Computed values

Ba₆Sr₂Ni in Fm-3m by r2SCAN meta-GGA → volume 57.3 Å³ per atom
AgPN₂ in I-42d by r2SCAN meta-GGA → electronic permittivity by r2SCAN 5.52
15R-zinc monosulfide by HSE06 hybrid DFT → calculated least direct gap 3.48 eV [measured: ZnS (zinc blende, F-43m): band gap = 3.68 eV (direct, bulk)]
(010) SrLaMgTaO₆ surface in Pc by r2SCAN meta-GGA → ionization potential 6.00 eV
CuSbS₃ in P2₁/c by r2SCAN+rVV10 → bulk modulus 32 GPa
Ni₁₁NbO₈(BO₃)₄ in C2/c by r2SCAN+U → bulk modulus 186 GPa
(21-30) wurtzite indium monoantimonide surface by r2SCAN+rVV10 → surface energy 0.50 J/m²
MgSbF₅ in C2/c by HSE06 hybrid DFT → calculated band gap 5.90 eV
Mg₃ZnGa₃ in C2/m, gap: HSE06, wavelength: 365, period: 100, width: 30, height: 150 by Meep, on PBEsol → wire-grid extinction ratio at 365 nm 28.4 dB, wire-grid transmittance at 365 nm 80 %
Mg₄Ag₃ in I4/mmm by r2SCAN meta-GGA → resistivity at 300 K of a square wire 8 nm wide in r2SCAN, with any correction for spin-orbit coupling 14.1 μΩ cm, Drude lifetime of the electrons at 300 K in r2SCAN, with any correction for spin-orbit coupling 18.5 fs, phonon-limited resistivity at 77 K by Ziman's formula in r2SCAN, with any correction for spin-orbit coupling 0.83 μΩ cm, plasma energy in r2SCAN, with any correction for spin-orbit coupling 7.74 eV, rise of the phonon-limited resistivity with temperature at 300 K in r2SCAN, with any correction for spin-orbit coupling 0.355 % per K, ratio of the highest to the lowest resistivity by direction 1.05
Dy₁₁Ni₄In₉ in Cmmm by r2SCAN meta-GGA (remark: 4f moments left out) → net moment 0.00 μB per atom
(131) Zr₆N₅ surface in C2/m by r2SCAN meta-GGA → work function 2.59 eV
Bi4CdTe7 in P-3m1 by perturbation theory (r2SCAN) → electronic permittivity, as AMSET was given it 22.0
Sc₂SeS₂ in Fddd by r2SCAN meta-GGA → density 3.46 g/cm³, energy above competing phases 1 meV/atom, cohesive energy 5.42 eV/atom
Ca₂La₂MgTi₃O₁₂ in P1 by HSE06 hybrid DFT → volume 11.7 Å³ per atom
(10-13) Nb₂VB₆ surface in P6/mmm by r2SCAN meta-GGA → work function 4.44 eV
Ba4SbCl5 in Immm, (015) surface by r2SCAN meta-GGA → surface energy 0.27 J/m²
MgGaTi(PO₄)₃ in R3c, temperature: 300 by HSE06 hybrid DFT → lattice thermal conductivity along c at 300 K by the Boltzmann equation in HSE06 3.31 W/(m K)
Co₆Zn₅In in P2/m by r2SCAN meta-GGA → shear modulus 64 GPa, Young's modulus 167 GPa
SiPN₃ in P2₁ by HSE06 hybrid DFT → lattice thermal conductivity along a at 300 K by the Boltzmann equation in HSE06 107.65 W/(m K), lattice thermal conductivity along b at 300 K by the Boltzmann equation in HSE06 119.00 W/(m K), lattice thermal conductivity along c at 300 K by the Boltzmann equation in HSE06 112.20 W/(m K), free path beyond which half of the heat is carried at 300 K by the Boltzmann equation in HSE06 291.3 nm, mean lattice thermal conductivity with one isotope of each element at 300 K by the Boltzmann equation in HSE06 112.89 W/(m K), share of the heat-carrying phonons' scattering that is by four-phonon collisions at 300 K by the Boltzmann equation in HSE06 4.0 %
V₂CAs MAX phase by r2SCAN meta-GGA → resistivity at 300 K 29.2 μΩ cm [measured: resistivity = 130 μΩ cm (300 K)]
(20-1) Hf₂NiGa₃ surface in Cm, non-spin-polarized by r2SCAN meta-GGA → surface energy 1.67 J/m²
HfZr₂C₂ in C2/m, spin-orbit: if heavy by the Boltzmann equation for a metal (on r2SCAN's electron-phonon coupling, with PBEsol's spin-orbit correction) → phonon-limited resistivity at 300 K in r2SCAN, with any correction for spin-orbit coupling 22.32 μΩ cm, phonon-limited resistivity at 300 K along the best direction in r2SCAN, with any correction for spin-orbit coupling 18.32 μΩ cm, ratio of the highest to the lowest resistivity by direction in r2SCAN, with any correction for spin-orbit coupling 1.74, mean free path of electrons at 300 K in r2SCAN, with any correction for spin-orbit coupling 8.5 nm, Drude lifetime of the electrons at 300 K in r2SCAN, with any correction for spin-orbit coupling 17.5 fs, resistivity at 300 K of a square wire 8 nm wide in r2SCAN, with any correction for spin-orbit coupling 34.6 μΩ cm
Ta₃Si₂ in P4/mbm by vdW-DF-cx → net moment 0.00 μB per atom
Ti2Ni2In in P42/mnm, (101) surface, no spin by r2SCAN meta-GGA → work function 4.08 eV
La₂RhBr₂ in P-3m1 by r2SCAN+D4 → energy of formation -1.54 eV per atom
MgZn2Se3 in Imm2 by G0W0 with spin-orbit coupling → calculated band gap 3.13 eV
Al₃BC₃ in P6₃/mmc by Meep, on r2SCAN with the gap of HSE06 → wire-grid extinction ratio at 248 nm 29.9 dB, wire-grid transmittance at 248 nm 32 %
LaLuO3 in Pnma by HSE06 hybrid DFT → calculated band gap 6.37 eV [measured: optical gap = 5.6 eV (perovskite)]
FeTa₄S₈ in P6₃/mmc by r2SCAN+rVV10 → volume 17.8 Å³ per atom
Y₃ScS₆ in P2₁/m by HSE06 hybrid DFT → calculated band gap 1.81 eV
ZnHfN₂ in P3m1 by r2SCAN meta-GGA → bulk modulus 200 GPa